| Formula | Space group | Case | Method | Remark | Maximum zone-center phonon frequency (no LO-TO splitting) [cm^-1] |
|---|---|---|---|---|---|
| CdSiS3 | R-3 | - | r²SCAN+D3(BJ)-ATM | without LO-TO splitting | 454 |
| CaNiSn | P4/nmm | - | r²SCAN | without LO-TO splitting | 200 |
| CsPb2F5 | I4/mmm | - | PET-MAD-S 1.6+D3(BJ) (machine-learned potential) | without LO-TO splitting | 307 |
| ordered Cs0.5Rb0.5VN2 | F-43m | ε_[110] = -2%, uniaxial | PET-OMAD-S (machine-learned potential) | without LO-TO splitting | 1068 |